DFT results

At the RPBE level, the hcp Ru(0001) / AlAu2-terminated P21/m AuAl(101) junction (stack order bottom → top, 10:2 coincidence-lattice match, strained by at most 2.7%, twist angle 8° between consecutive crystals' close-packed rows) (remark: the same calculation in r2SCAN missed its lab check; an idealized interface) shows a Wad of the Ru/AuAl interface with Ru below of 2.53 J m⁻².